Simulation summary

Task: estimate the PBEsol ΔSCF on r²SCAN+rVV10 geometries result for a C atom (in C6H17N3Sn; bonded to 2 H and N) of the adsorbed product of the step O-Sn(NMe2)3* + H → O-Sn(NMe2)2(NMeCH2)* + H2 (earlier: Sn(NMe2)4 binds at O-H and loses NMe2 as HNMe2) on hydroxylated α-cristobalite SiO₂(101) (single silanols, 4.9 OH/nm²) (coverage 0.61 per nm²) (remark: its lab check passed, but had no case like this; the product may have lower forms; about the mean of a spin-split line).
Answer: BE(C 1s) relative to E_vac of the surface prior to adsorption (single-line experimental calibration) 290.39 eV

Task: estimate the r²SCAN + Boltzmann transport with a constant relaxation time result for PdBe12 [I4/mmm] (r2SCAN structure) (remark: this method missed its lab check on Hall coefficients for a constant mean free path; a component's sign depends on the scattering that is assumed).
Answer: ordinary Hall effect (OHE) coefficient in a weak a-axis magnetic field at 295 K (negative for electrons) 7.15 ×10⁻¹⁰ m³/C, ordinary weak-field Hall coefficient at 295 K with the field along the c axis (negative for electron-like carriers) 2.63 ×10⁻¹⁰ m³/C and ordinary R_H at 295 K (low-field limit, directional average, negative if electron-like) 5.64 ×10⁻¹⁰ m³/C

Q: What does LAK on r²SCAN geometries give for an O atom (bonded to 2 In, 1 Ga and 1 Zn; 3.76 Å from the defect) at interstitial H (charge +1; as a hydroxyl; nearest metals In at 2.4 Å, In at 2.6 Å, In at 2.8 Å, In at 2.9 Å and In at 3.4 Å) in amorphous In-Ga-Zn oxide (In:Ga:Zn = 3:1:2) (remark: such values missed their lab check; a learned potential made the glass; the sign means little, as η is near 1)?
A: The NQCC C_Q for ¹⁷O is -1.27 MHz.

Task: estimate the r²SCAN result for an O atom (bonded to 2 In, 1 Ga and 1 Zn; 3.79 Å from the defect) at interstitial H (charge -1; as a hydroxyl; nearest metals Ga at 2.4 Å, In at 2.5 Å, In at 2.8 Å, In at 3.2 Å and Zn at 3.3 Å) in amorphous InGaZnO₄ quenched at 3 K/ps (remark: not checked against measurements; a learned potential made the glass; it may ionize in a larger cell; metals trap two of the electrons, and in HSE06 such forms are almost never as stable as charge +1; includes a lasting rearrangement of the glass; without the cell's charged background, about 0.2 eV higher per unit of positive charge; with the core hole its sign may differ).
Answer: initial-state O 1s core-level binding energy shift relative to the O average in the defect-free film 0.11 eV and ΔE_B(O 1s, initial state) with respect to the same site in the defect-free cell -0.11 eV

Q: What does RPBE on r²SCAN+rVV10 geometries give for one Pt atom on free-standing pristine graphene, at 2% biaxial tension (remark: the same calculation in r2SCAN+rVV10 missed its lab check)?
A: The −ΔE_ads at the most stable site, relative to the free atom is 1.18 eV and the transition-state energy relative to the isolated atom, for passage through the sheet is 7.55 eV.

Q: What does HSE06 on r²SCAN+rVV10 geometries give for a Pca2_1 HfO₂ (011) slab in vacuum (4 cation layers) (polar axis c, with 1 × (F⁻ added on the positive face and O replaced by F on the negative face) per 37 Å² cell) (remark: this method missed its lab check; the k-mesh can miss a band edge)?
A: The ionization energy from the bulk VBM at the positive polar surface is 9.46 eV and the depth of the bulk valence band maximum below the vacuum level of the negative polar face is 7.46 eV.

Q: What does harmonic transition-state theory on rev-vdW-DF2 give for the reaction Ru(tmm)(CO)3* + O* → Ru(CH2C(CH)CH2)(CO)3* + OH* on Ru(0001) (tmm: trimethylenemethane) (remark: this method missed its lab check on barriers; a ligand is bound by another atom than usual)?
A: The log10 of the site-normalized backward rate constant in s⁻¹ at unit coverages, 300 °C is -1.4.

Task: estimate the rev-vdW-DF2 result for PF3 adsorbed on Mo(110) precovered with 3.4 I per nm² (1.75 nm² cell).
Answer: net adsorbate charge (Bader partitioning of the electron density) -0.38 e, adsorption-induced work function change 0.18 eV and wavenumber of the stiffest harmonic adsorbate mode 756 cm^-1

Task: estimate the ωB97M(2)//PBE0-D3(BJ) result for the gas-phase reaction MoH6 + NH3 → MoH5(NH2) + H2 (remark: not checked against measurements).
Answer: reaction enthalpy ΔH_r at T = 298 K -95.4 kJ/mol

Task: estimate the r²SCAN + T-matrix and Boltzmann transport result for a substitutional Ir atom (Ir_Si) in diamond cubic Si [#227] (charge +1, no free-carrier scattering, 1e20 defects/cm³) (remark: this method missed its lab check on dopants that give free carriers).
Answer: LTC at room temperature with the defect modelled solely by its mass difference ΔM 59.4 W m-1 K-1 and lattice thermal conductivity κ_L at room temperature including only the force-constant perturbation of the defect 134 W m-1 K-1

Task: estimate the G0W0@r²SCAN + r²SCAN relaxation energies result for Si-site La (La_Si) in α-Si₃N₄ (on the 6c site with 4 N neighbours at a mean 1.74 Å) (remark: less sure for a partly filled d or f shell; a charge may not be stable; an unsure finite-size correction; the carriers may be the host's own; the host's gap may be too narrow; not converged with the cell's size; not checked against measurements).
Answer: E(+2/+3) - E_VBM 0.40 eV

Q: What does ωB97X-D3(BJ) give for gaseous ZrF(NH2)⁺ (doublet, cation of: amidofluorozirconium)?
A: The zero-point vibrational energy is 0.719 eV, the minimum harmonic frequency ω_min is 119 cm^-1 and the highest vibrational frequency in the harmonic approximation is 3597 cm^-1.

Task: estimate the HSE06 on r²SCAN geometries result for an O atom (bonded to 4 In at 2.05 to 2.25 Å) in amorphous indium gallium zinc oxide with an atomic ratio of In:Ga:Zn = 4:1:1 (defect-free, quenched sample 4) (remark: such values missed their lab check; a learned potential made the glass).
Answer: NQCC C_Q for ¹⁷O -2.15 MHz

Task: estimate the ωB97M-V/SMD//B3LYP-D4 with no outer waters result for the aqueous conversion of [GaF5]²⁻ (trigonal bipyramidal, singlet) to [GaF5(H2O)]²⁻ (octahedral, singlet) (balanced by liquid water) (remark: not checked against measurements).
Answer: ΔG°(25 °C) 10.4 kJ/mol

Task: estimate the r²SCAN+rVV10 result for the etch step *RhF2 + *F → RhF3(g) (the Rh is an adatom, and takes F from the terrace) on Rh(111) + 9.1 F nm⁻² (terrace) (0.99 nm² cell) (remark: not checked against measurements; r2SCAN+rVV10's magnetism here may be an artefact).
Answer: E_rxn to the adsorbed product state -0.07 eV and E(adsorbed product, lowest form found) − E(reactant state) -0.26 eV

Task: estimate the HSE06 on r²SCAN+rVV10 geometries result for Ti-doped polar orthorhombic HfO₂ (Pca2₁) with Ti on 6.25% of cation sites ((111) film at +1% biaxial strain, one quasi-random Hf30Ti2O64 cell, uniform polarization reversal with oxygen crossing the cation planes, through Pbcm).
Answer: calculated bandgap (at the transition state) 4.65 eV

Task: estimate the PBEsol ΔSCF on r²SCAN+rVV10 geometries result for a Cl atom (bonded to Al; accepting 2 H bonds from O) of intact adsorbed AlMe2Cl on OH-terminated amorphous Al₂O₃ (7.2 OH nm⁻²) (coverage 0.90 per nm²) (remark: not checked against measurements; one small patch, and a learned potential made the glass; the surface is metastable, as it has a lower form; a bond of the surface opens).
Answer: core-level Cl 2p3/2 binding-energy shift (relative to Cl bonded to Al in gaseous AlMe2Cl) -1.42 eV

Task: estimate the ωB97M-V//ωB97X-D3(BJ) result for the gas-phase dissociative electron attachment e⁻ + GeH3(tBu) → GeH3⁻ + tBu (remark: not checked against measurements).
Answer: thermodynamic threshold energy at 0 K 1.30 eV

Task: estimate the ωB97M-V/SMD//B3LYP-D4 result for the aqueous cleavage of the Si-O bond of Si(OH)3-OSn(OH)3 (a cluster model of a silicate of Sn) by H3PO4 (3 further explicit waters, etchant at 1 mol/L, associative path) (remark: this method missed its lab check; includes the metal's uptake of water; the metal may hold too few waters; forms with a further bridge, which can be much lower, were left out).
Answer: electronic energy change from the isolated reactants to intermediate 3 (adduct) -91.2 kJ/mol, electronic energy of the fourth transition state (hydrogen transfer) relative to the isolated reactants -85.5 kJ/mol, E(adduct INT4) − E(separated reactants) -92.9 kJ/mol, ΔE_elec(separated reactants → TS5, Si–O bond breaking) -83.7 kJ/mol and ΔE_elec of the product complex vs. separated reactants -115.9 kJ/mol

Q: What does ωB97M-V/C-PCM//B3LYP-D4 give for aqueous-phase silicon–nitrogen bond scission by HF with H₃O⁺ participation in silicon oxynitride modeled as the Si(OSiH₃)(NH₂)₂-NHSiH₃ cluster (3 further explicit waters, etchant at 1 mol/L, its parts already together, associative path) (remark: this method missed its lab check)?
A: The Gibbs free energy of the reactant complex relative to the separated reactants at 25 °C is -29.7 kJ/mol, the first transition-state free energy with respect to infinitely separated reactants (silicon–fluorine bond formation and hydrogen transfer, 25 °C) is -7.5 kJ/mol, the relative Gibbs energy of intermediate 1 (adduct, 25 °C, separated reactants = 0) is -41.3 kJ/mol, the second-intermediate free energy referenced to the free reactants (adduct, 25 °C) is -97.2 kJ/mol, the G(TS3, Si-O forming) − G(separated reactants) at 25 °C is -78.2 kJ/mol and the Int3 adduct free energy vs. free reactants (25 °C) is -95.2 kJ/mol.

Q: What does HSE06 give for the Cu–H complex (Cu_Zn–Hᵢ) in wurtzite ZnO (charge +1, spin 1/2, about Cs symmetry, nucleus: O with 1 Cu at 1.84 Å and 3 Zn at 1.98 to 2.02 Å, 1.84 Å from the atom with the most spin, mean of 2 alike)?
A: The ¹⁷O A-tensor eigenvalue of smallest magnitude is -1.03 MHz, the intermediate-magnitude principal value of the ¹⁷O hyperfine tensor is -1.30 MHz, the largest-magnitude principal value of the ¹⁷O hyperfine tensor is -42.4 MHz and the core spin-polarisation contribution to A_iso(¹⁷O) is 11.0 MHz.

Task: estimate the B2GP-PLYP-D3(BJ)//ωB97X-D3(BJ) result for gaseous CI4 (name: tetraiodomethane) (remark: not checked against measurements).
Answer: AIE (cation rearranges) 8.86 eV, vertical EA 1.61 eV, adiabatic electron affinity EA_ad 2.21 eV and first VDE of the corresponding monoanion 2.23 eV

Q: What does rev-vdW-DF2//r²SCAN+rVV10 give for the reaction SiH3Cl(g) → SiH3* + Cl* (dissociative adsorption) at two neighbouring top atoms (bare C and bare C) on 4H-polytype SiC(000-1) otherwise covered by H (0.98 nm² cell) (remark: r2SCAN+rVV10 missed its lab check on barriers; a spin crossing wasn't calculated; its electronic state is in doubt)?
A: The activation energy from the adsorbed state is 0.50 eV, the transition state energy with respect to the isolated reactants is 0.18 eV, the barrier for the reverse reaction is 3.13 eV and the overall energy barrier (largest rise from any state to a later one) is 0.50 eV.

Q: What does ωB97M-V/SMD//B3LYP-D4 give for Si-O bond breaking by acid hydrolysis (H₃O⁺, aqueous) in the Si(OH)₃-OSi(OH)₃ cluster model of SiO₂ (4 further explicit waters, etchant at 1 mol/L, associative path) (remark: this method missed its lab check; in ωB97M-V/SMD it lies below a neighboring minimum, so is no barrier from that side; a structure keeps a stray imaginary mode; probably too high, as the hydronium must stay beside the bond)?
A: The relative Gibbs energy of the third transition state (hydrogen transfer, 25 °C, separated reactants = 0) is 75.0 kJ/mol.

Q: What does r²SCAN with HSE06 band edges give for the N interstitial (Nᵢ) in WO₃ [#14] (remark: a lower state may be missing; the host's gap is unsure)?
A: The E(+1/+3) - E_VBM is 2.12 eV, the E_CBM - E(+1/+3) is 0.99 eV, the E(0/+1) - E_VBM is 2.44 eV and the E_CBM - E(0/+1) is 0.66 eV.

Task: estimate the rev-vdW-DF2//r²SCAN+rVV10 result for the reaction AcOH → OAc* + H* (by O-H scission, with the H going to the surface's N; AcOH = acetic acid) on pristine (100) surface of TiN (1.16 nm² cell) (remark: not checked against measurements).
Answer: ΔE_rxn (separated reactants → adsorbed products) -1.57 eV

Q: What does TASK on r²SCAN+rVV10 geometries give for a short-circuited capacitor of tetragonal P4mm KNbO₃(001) with TiC(001) electrodes (16 cation planes thick, ending in NbO2 below and KO above, rock-salt TiC strained to fit the film, abrupt single-domain model, polarized toward the top interface) (remark: the same calculation in HSE06 missed its lab check; the electrode is strained by up to 8.1%; sensitive to the k-mesh; carriers spilled into the film in r2SCAN+rVV10, so barriers and fields reflect a pinned band edge, not the interface)?
A: The electron Schottky barrier height with polarization pointing away from the interface is 0.18 eV, the n-type SBH (polarization into the interface) is -0.55 eV, the hole Schottky barrier height with polarization pointing away from the interface is 2.25 eV and the p-type Schottky barrier with polarisation pointing towards the interface is 2.99 eV.

Q: What does optB88-vdW//r²SCAN+rVV10 give for the reaction MoOCl4 → MoOCl3* + Cl* at a full inhibitor layer of trimethoxy(propyl)silane (bound by Si(nPr)(OMe)3 → SiC5H13O2* + CH2O* + ½ H2; 2.0 per nm²) on bare tungsten(110) (1.48 nm² cell) (remark: not checked against measurements; the adsorbed precursor is ionized, so this holds only at about one per cell; the inhibitors move aside, over an unknown barrier)?
A: The activation barrier from the adsorbed state is 0.55 eV.

Task: estimate the HISS result for interstitial H in amorphous In-Ga-Zn oxide (In:Ga:Zn = 1:1:2) (32 sampled sites that can trap electrons, Fermi level at the conduction band minimum) (remark: a learned potential made the glass).
Answer: proportion of sites with equilibrium charge state +1 94 % and proportion of sites with equilibrium charge state -1 6 %